First-principles data

According to DFT (r2SCAN), GaIn2NaCl4 (space group P2/m) has a hole effective mass (harmonic mean over directions) of 0.350 m_0. According to DFT (LDA), ScAs3Se6 (space group R3m) has a hole effective mass (harmonic mean over directions) of 0.538 m_0. According to mBJ, AlScYN3 (space group P3m1) has a hole effective mass (harmonic mean over directions) of 0.504 m_0. At the DFT-PBEsol level, Cu4MnMgSi2S8 (space group Pm) (remark: doubtful) shows a hole effective mass (harmonic mean over directions) of 0.685 m_0.